Simulation summary

Within a learned potential, on a structure that the potential relaxed and DFT didn't, Sc2GeS (I41/amd, tetragonal) is found to have a volume of the MLFF-optimized structure without DFT optimization of 19.19 Å³ per atom, a MLIP formation energy (MLIP-relaxed structure, no DFT relaxation) of -1.477 eV atom⁻¹ and a ML-potential decomposition energy (negative if stable, structure relaxed by the potential and not by DFT) of 14 meV per atom.